First-principles data

ScAl2N3 [I-4m2, tetragonal] by DFT (PBEsol) => formation energy -1.5 eV per atom
Cu3ZnGa2 [P4/mmm, tetragonal] by DFT (PBEsol) => lowest optical phonon at the zone centre (negative if imaginary) 83.42 cm⁻¹
ZrTiHf2O8 [C222, orthorhombic] by DFT (PBEsol) => volume 13 Å³ per atom
Ag2Zn2AlGaTe6 [P1, triclinic], at a pressure of 3 GPa by DFT (PBEsol) => theoretical smallest direct gap 0.462 eV